With ωB97X-D3(BJ), we obtain for gaseous Si(OMe)3(OtBu) (name: (tert-butoxy)trimethoxysilane) a smallest silicon–oxygen internuclear separation (central atom to ligand) of 1.622 Å, a max. central atom-ligand distance d(Si-O) of 1.633 Å, a smallest angle between two Si–O bonds at the same Si atom of 107 deg and a largest angle subtended at Si by two O atoms of 115 deg.
Calculations on gaseous Si(OH)2 with PBE0-D3(BJ) yield a d_min(Si-O), central atom to ligand of 1.642 Å, a longest center-to-ligand Si-O distance of 1.663 Å, a q_IAO of the central Si of 0.90 e and a Q_Bader of the central Si of 1.66 e.
With ωB97X-D3(BJ), we obtain for gaseous Si(OH)2(OMe)2⁺ (doublet, cation of: dihydroxydimethoxysilane) a smallest silicon–oxygen internuclear separation (central atom to ligand) of 1.592 Å, a max. central atom-ligand distance d(Si-O) of 1.759 Å, a smallest angle between two Si–O bonds at the same Si atom of 95 deg and a largest angle subtended at Si by two O atoms of 120 deg.
With r2SCAN meta-GGA, we obtain for trigonal O2 Si1 (space group P3121, trigonal) (α-quartz structure, (01-11)[-12-1-3] shear, all other stress components relaxed) (remark: the indices depend on the axes' setting, which may be turned 180° about c from the usual one) a shortest Si–O bond length at peak stress among bonds present in the unstrained crystal of 1.6 Å and a max. Si-O interatomic distance at max. stress (zero-strain neighbor list) of 1.66 Å.
With ωB97X-D3(BJ), we obtain for gaseous Si(OH)(OtBu) (name: (tert-butoxo)(hydroxo)silicon) a smallest silicon–oxygen internuclear separation (central atom to ligand) of 1.626 Å, a max. central atom-ligand distance d(Si-O) of 1.671 Å and an angle between two Si–O bonds of 103 deg.
Calculations on gaseous Si(OH)2(OMe)⁺ (singlet, cation of: dihydroxo(methoxo)silicon) with ωB97X-D3(BJ) yield a smallest silicon–oxygen internuclear separation (central atom to ligand) of 1.551 Å, a max. central atom-ligand distance d(Si-O) of 1.571 Å, a smallest angle between two Si–O bonds at the same Si atom of 119 deg and a largest angle subtended at Si by two O atoms of 121 deg.